With PET-OMAD-S (machine-learned potential), we obtain for HfZrRu2Bi2 (space group P-4m2) a VRH shear modulus G of 28.49 GPa, a polycrystalline Young's modulus (Hill) of 79.63 GPa, a second-order elastic constant C11 of 165.5 GPa, a second-order elastic constant C12 of 122.3 GPa, a second-order elastic constant C13 of 99.49 GPa and a second-order elastic constant C33 of 191.2 GPa. Calculations on RuCuZnSn (space group F-43m) with hybrid DFT (HSE06) (remark: doubtful: differences from other cells or methods may come from unequal k-meshes, smearings or other settings) yield a VRH shear modulus G of 23.38 GPa, a polycrystalline Young's modulus (Hill) of 66.71 GPa, a second-order elastic constant C11 of 152.4 GPa, a second-order elastic constant C12 of 151.0 GPa and a second-order elastic constant C44 of 74.39 GPa. Calculations on Pb4CdS5 (space group I4/m) with PET-OMat-S (machine-learned potential) yield a VRH shear modulus G of 23.20 GPa, a polycrystalline Young's modulus (Hill) of 60.82 GPa, a second-order elastic constant C11 of 96.53 GPa, a second-order elastic constant C12 of 45.12 GPa, a second-order elastic constant C13 of 20.47 GPa and a second-order elastic constant C33 of 117.1 GPa. With PET-OMAD-S (machine-learned potential), we obtain for Be2Cd2ZnHgS6 (space group Cm) a VRH shear modulus G of 24.42 GPa, a polycrystalline Young's modulus (Hill) of 65.39 GPa, a maximum phonon frequency at Γ (simulation cell) of 596.1 cm^-1, an energy of mixing ΔE_mix (reference states: BeCdHgS3 and BeCdZnS3, both in space group P3m1) of 0.326 meV per atom, a ν (Hill average) of 0.339 and a speed of sound (longitudinal, polycrystalline) of 4.562 km s⁻¹. With PET-MAD-S 1.6 (machine-learned potential), we obtain for KLaTe2 (space group R3m) a VRH shear modulus G of 13.87 GPa, a polycrystalline Young's modulus (Hill) of 35.01 GPa, a second-order elastic constant C11 of 46.61 GPa, a second-order elastic constant C12 of 15.45 GPa, a second-order elastic constant C13 of 13.51 GPa and a second-order elastic constant C33 of 42.99 GPa. Calculations on CaPdAl6 (space group P4/mmm) with MACE-MPA-0 (machine-learned potential) yield a VRH shear modulus G of 34.74 GPa, a polycrystalline Young's modulus (Hill) of 90.24 GPa, a second-order elastic constant C11 of 112.5 GPa, a second-order elastic constant C12 of 44.47 GPa, a second-order elastic constant C13 of 59.70 GPa and a second-order elastic constant C33 of 124.9 GPa. With PET-OMAD-S (machine-learned potential), we obtain for NaCu3Se2 (space group P-3m1) a VRH shear modulus G of 13.39 GPa, a polycrystalline Young's modulus (Hill) of 33.66 GPa, a second-order elastic constant C11 of 50.92 GPa, a second-order elastic constant C12 of 21.34 GPa, a second-order elastic constant C13 of 13.77 GPa and a second-order elastic constant C33 of 25.06 GPa. With PET-OMat-S (machine-learned potential), we obtain for Zr3PtGa5 (space group P-62m) a VRH shear modulus G of 42.95 GPa, a polycrystalline Young's modulus (Hill) of 114.4 GPa, a second-order elastic constant C11 of 147.1 GPa, a second-order elastic constant C12 of 97.83 GPa, a second-order elastic constant C13 of 88.97 GPa and a second-order elastic constant C33 of 179.3 GPa. Calculations on Ba2CuAgGe6 (space group Amm2) with PET-MAD-S 1.6 (machine-learned potential) yield a VRH shear modulus G of 27.74 GPa, a polycrystalline Young's modulus (Hill) of 72.40 GPa, a maximum phonon frequency at Γ (simulation cell) of 197.3 cm^-1, an energy of mixing ΔE_mix (reference states: BaCuGe3 and BaAgGe3, both in space group I4mm) of -5.101 meV per atom, a ν (Hill average) of 0.305 and a speed of sound (longitudinal, polycrystalline) of 3.865 km s⁻¹. With DFT-PBEsol, we obtain for BaSrS2O6 (space group R-3) a VRH shear modulus G of 14.09 GPa, a polycrystalline Young's modulus (Hill) of 38.53 GPa, a second-order elastic constant C11 of 78.12 GPa, a second-order elastic constant C12 of 39.70 GPa, a second-order elastic constant C13 of 43.72 GPa and a second-order elastic constant C33 of 46.20 GPa. Calculations on Hf3WN4 (space group Cmmm) with MACE-MPA-0 (machine-learned potential) yield a VRH shear modulus G of 113.8 GPa, a polycrystalline Young's modulus (Hill) of 302.2 GPa, a ν (Hill average) of 0.328, a speed of sound (longitudinal, polycrystalline) of 5.586 km s⁻¹, an aggregate shear-wave velocity V_S of 2.828 km s⁻¹ and a Debye characteristic temperature from elastic data of 420.4 K. With PET-OMAD-S (machine-learned potential), we obtain for Mg5Sc3 (space group I4/mmm) a VRH shear modulus G of 17.40 GPa, a polycrystalline Young's modulus (Hill) of 46.09 GPa, a second-order elastic constant C11 of 89.37 GPa, a second-order elastic constant C12 of 0.13 GPa, a second-order elastic constant C13 of 42.70 GPa and a second-order elastic constant C33 of 44.50 GPa. Calculations on Zr2TaRu6In3 (space group Cmmm) with MACE-MPA-0 (machine-learned potential) yield a VRH shear modulus G of 87.62 GPa, a polycrystalline Young's modulus (Hill) of 226.2 GPa, a maximum phonon frequency at Γ (simulation cell) of 218.0 cm^-1, an energy of mixing ΔE_mix (reference states: TaRu2In and ZrRu2In, both in space group P4/mmm) of -11.27 meV per atom, a ν (Hill average) of 0.291 and a speed of sound (longitudinal, polycrystalline) of 5.256 km s⁻¹. With SevenNet-0 (machine-learned potential), we obtain for FeCo2Pt6Ni3 (space group C2/m) a VRH shear modulus G of 69.34 GPa, a polycrystalline Young's modulus (Hill) of 188.5 GPa, a maximum phonon frequency at Γ (simulation cell) of 203.6 cm^-1, an energy of mixing ΔE_mix (reference states: FePt2Ni and CoPt2Ni, both in space group P4/mmm) of 11.16 meV per atom, a ν (Hill average) of 0.359 and a speed of sound (longitudinal, polycrystalline) of 4.501 km s⁻¹. With PET-MAD-S 1.6 (machine-learned potential), we obtain for Sr2NaLaIr (space group P4/mmm) a VRH shear modulus G of 15.06 GPa, a polycrystalline Young's modulus (Hill) of 38.98 GPa, a second-order elastic constant C11 of 52.64 GPa, a second-order elastic constant C12 of 7.60 GPa, a second-order elastic constant C13 of 20.16 GPa and a second-order elastic constant C33 of 105.8 GPa. Calculations on SrZn2P2 (space group I4/mmm) with PET-OMat-S (machine-learned potential) yield a VRH shear modulus G of 21.47 GPa, a polycrystalline Young's modulus (Hill) of 56.99 GPa, a second-order elastic constant C11 of 133.0 GPa, a second-order elastic constant C12 of 15.08 GPa, a second-order elastic constant C13 of 26.13 GPa and a second-order elastic constant C33 of 96.75 GPa. With DFT-PBEsol, we obtain for Rb3AgI4 (space group Cmmm) a VRH shear modulus G of 5.05 GPa, a polycrystalline Young's modulus (Hill) of 12.87 GPa, a ν (Hill average) of 0.275, a speed of sound (longitudinal, polycrystalline) of 1.970 km s⁻¹ and an aggregate shear-wave velocity V_S of 1.098 km s⁻¹. Calculations on monocalcium aluminate (space group Cmcm) with MACE-MPA-0 (machine-learned potential) yield a VRH shear modulus G of 107.9 GPa, a polycrystalline Young's modulus (Hill) of 269.9 GPa, a ν (Hill average) of 0.251, a speed of sound (longitudinal, polycrystalline) of 9.212 km s⁻¹, an aggregate shear-wave velocity V_S of 5.311 km s⁻¹ and a Debye characteristic temperature from elastic data of 820.4 K. Calculations on Ga3AlN2P2 (space group Amm2) with DFT-PBEsol yield a VRH shear modulus G of 64.73 GPa, a polycrystalline Young's modulus (Hill) of 164.6 GPa, a ν (Hill average) of 0.271, an empirical Vickers hardness estimate of 9.775 GPa, a speed of sound (longitudinal, polycrystalline) of 6.811 km s⁻¹ and an aggregate shear-wave velocity V_S of 3.815 km s⁻¹. Calculations on BeAg2SnS4 (space group I-42m) with PET-OMAD-S (machine-learned potential) yield a VRH shear modulus G of 22.35 GPa, a polycrystalline Young's modulus (Hill) of 60.33 GPa, a second-order elastic constant C11 of 79.38 GPa, a second-order elastic constant C12 of 58.47 GPa, a second-order elastic constant C13 of 57.42 GPa and a second-order elastic constant C33 of 98.86 GPa. With PET-OMat-S (machine-learned potential), we obtain for K2Ta2SeS3 (space group P3m1) a VRH shear modulus G of 43.72 GPa, a polycrystalline Young's modulus (Hill) of 109.0 GPa, a second-order elastic constant C11 of 136.5 GPa, a second-order elastic constant C12 of 55.27 GPa, a second-order elastic constant C13 of 29.57 GPa and a second-order elastic constant C33 of 142.8 GPa. With MACE-MPA-0 (machine-learned potential), we obtain for CsRbIn2O2 (space group Cm) a VRH shear modulus G of 11.07 GPa, a polycrystalline Young's modulus (Hill) of 28.09 GPa, a ν (Hill average) of 0.269, a speed of sound (longitudinal, polycrystalline) of 2.753 km s⁻¹, an aggregate shear-wave velocity V_S of 1.548 km s⁻¹ and a Debye characteristic temperature from elastic data of 167.4 K. Calculations on BaZn2Sn3 (space group P6/mmm) with DFT-PBEsol yield a VRH shear modulus G of 12.18 GPa, a polycrystalline Young's modulus (Hill) of 33.64 GPa, a second-order elastic constant C11 of 62.72 GPa, a second-order elastic constant C12 of 40.75 GPa, a second-order elastic constant C13 of 35.61 GPa and a second-order elastic constant C33 of 75.94 GPa. Calculations on Hf3Zr3Rh4Cu2 (space group I4/mmm) with PET-MAD-S 1.6 (machine-learned potential) yield a VRH shear modulus G of 26.24 GPa, a polycrystalline Young's modulus (Hill) of 73.96 GPa, a maximum phonon frequency at Γ (simulation cell) of 182.9 cm^-1, an energy of mixing ΔE_mix (reference states: Hf3Rh2Cu and Zr3Rh2Cu, both in space group P4/mmm) of 1.914 meV per atom, a ν (Hill average) of 0.409 and a speed of sound (longitudinal, polycrystalline) of 3.991 km s⁻¹.